Simulation summary

Task: estimate the r2SCAN meta-GGA result for SnSc<sub>6</sub>P<sub>2</sub>S<sub>3</sub> (C2/m).
Answer: elastic constant C<sub>46</sub> -12.4 GPa

Q: What does r2SCAN meta-GGA give for ZrHf<sub>2</sub>Ge (Cmcm)?
A: The elastic constant C<sub>11</sub> is 196 GPa, the elastic constant C<sub>12</sub> is 67.7 GPa, the elastic constant C<sub>13</sub> is 99.1 GPa, the elastic constant C<sub>22</sub> is 223 GPa, the elastic constant C<sub>23</sub> is 77.9 GPa and the elastic constant C<sub>33</sub> is 215 GPa.

Task: estimate the r2SCAN meta-GGA result for Au<sub>2</sub>CuBa<sub>2</sub> (C2/m).
Answer: elastic constant C<sub>11</sub> 60.7 GPa, elastic constant C<sub>12</sub> 28.6 GPa, elastic constant C<sub>13</sub> 24.9 GPa, elastic constant C<sub>22</sub> 64.6 GPa, elastic constant C<sub>23</sub> 32.9 GPa and elastic constant C<sub>33</sub> 56.0 GPa

Task: estimate the r²SCAN+rVV10 result for C11H9N3O2S (P21).
Answer: elastic constant C<sub>11</sub> 22.9 GPa, elastic constant C<sub>12</sub> 13.4 GPa, elastic constant C<sub>13</sub> 8.3 GPa, elastic constant C<sub>22</sub> 21.7 GPa, elastic constant C<sub>23</sub> 6.7 GPa and elastic constant C<sub>33</sub> 15.8 GPa

Q: What does r2SCAN meta-GGA give for Li<sub>12</sub>Na<sub>3</sub>RbSi<sub>4</sub>O<sub>16</sub> (I4/m)?
A: The elastic constant C<sub>11</sub> is 117 GPa, the elastic constant C<sub>12</sub> is 57.3 GPa, the elastic constant C<sub>13</sub> is 51.9 GPa, the elastic constant C<sub>33</sub> is 142 GPa, the elastic constant C<sub>44</sub> is 44.7 GPa and the elastic constant C<sub>66</sub> is 54.6 GPa.

Task: estimate the r2SCAN meta-GGA result for CrW<sub>4</sub>V<sub>4</sub> (I4/mmm).
Answer: elastic constant C<sub>11</sub> 407 GPa, elastic constant C<sub>12</sub> 184 GPa, elastic constant C<sub>13</sub> 180 GPa, elastic constant C<sub>33</sub> 410 GPa, elastic constant C<sub>44</sub> 55.4 GPa and elastic constant C<sub>66</sub> 46.2 GPa

Task: estimate the r2SCAN meta-GGA result for Zr5CuBi3 (P63/mcm).
Answer: elastic constant C<sub>11</sub> 204 GPa, elastic constant C<sub>12</sub> 74.9 GPa, elastic constant C<sub>13</sub> 55.8 GPa, elastic constant C<sub>33</sub> 222 GPa and elastic constant C<sub>44</sub> 52.6 GPa

Task: estimate the r2SCAN meta-GGA result for Nb<sub>3</sub>CSb (Cmcm).
Answer: elastic constant C<sub>44</sub> 57.9 GPa, elastic constant C<sub>55</sub> 90.3 GPa and elastic constant C<sub>66</sub> 117 GPa

Task: estimate the r²SCAN+U result for Ta<sub>2</sub>CrO<sub>5</sub>N (P1).
Answer: elastic constant C<sub>24</sub> -0.7 GPa, elastic constant C<sub>25</sub> -0.5 GPa, elastic constant C<sub>26</sub> -2.0 GPa, elastic constant C<sub>34</sub> -0.2 GPa, elastic constant C<sub>35</sub> -3.9 GPa and elastic constant C<sub>36</sub> 2.4 GPa

Q: What does r2SCAN meta-GGA give for Ti<sub>8</sub>ON<sub>4</sub> (P-4m2)?
A: The elastic constant C<sub>11</sub> is 323 GPa, the elastic constant C<sub>12</sub> is 213 GPa, the elastic constant C<sub>13</sub> is 131 GPa, the elastic constant C<sub>33</sub> is 327 GPa, the elastic constant C<sub>44</sub> is 115 GPa and the elastic constant C<sub>66</sub> is 65.5 GPa.

Q: What does r²SCAN+rVV10 give for VTl<sub>2</sub>KSe<sub>4</sub> (I-42m)?
A: The elastic constant C<sub>11</sub> is 56.4 GPa, the elastic constant C<sub>12</sub> is 12.3 GPa, the elastic constant C<sub>13</sub> is 11.7 GPa, the elastic constant C<sub>33</sub> is 40.5 GPa, the elastic constant C<sub>44</sub> is 3.6 GPa and the elastic constant C<sub>66</sub> is 3.0 GPa.

Q: What does r²SCAN+rVV10 give for In4Bi (C2/m)?
A: The elastic constant C<sub>46</sub> is -13.8 GPa.

Task: estimate the r2SCAN meta-GGA result for NaCa<sub>2</sub>Si<sub>3</sub>O<sub>9</sub>H (P-1).
Answer: elastic constant C<sub>11</sub> 176 GPa, elastic constant C<sub>12</sub> 40.3 GPa, elastic constant C<sub>13</sub> 40.2 GPa, elastic constant C<sub>22</sub> 235 GPa, elastic constant C<sub>23</sub> 59.8 GPa and elastic constant C<sub>33</sub> 156 GPa

Q: What does r2SCAN meta-GGA give for ScPt5B (P4/mmm) (remark: elastically unstable)?
A: The elastic constant C<sub>11</sub> is 329 GPa, the elastic constant C<sub>12</sub> is 252 GPa, the elastic constant C<sub>13</sub> is 147 GPa, the elastic constant C<sub>33</sub> is 401 GPa, the elastic constant C<sub>44</sub> is -26.6 GPa and the elastic constant C<sub>66</sub> is 194 GPa.

Task: estimate the r2SCAN meta-GGA result for AgAsSeO6 (P312).
Answer: elastic constant C<sub>11</sub> 277 GPa, elastic constant C<sub>12</sub> 123 GPa, elastic constant C<sub>13</sub> 49.5 GPa, elastic constant C<sub>33</sub> 87.1 GPa, elastic constant C<sub>44</sub> 13.4 GPa and elastic constant C<sub>15</sub> 3.1 GPa

Task: estimate the r2SCAN meta-GGA result for Sc<sub>6</sub>Si<sub>2</sub>BiSe<sub>3</sub> (C2/m).
Answer: elastic constant C<sub>11</sub> 155 GPa, elastic constant C<sub>12</sub> 35.1 GPa, elastic constant C<sub>13</sub> 35.1 GPa, elastic constant C<sub>22</sub> 136 GPa, elastic constant C<sub>23</sub> 58.2 GPa and elastic constant C<sub>33</sub> 137 GPa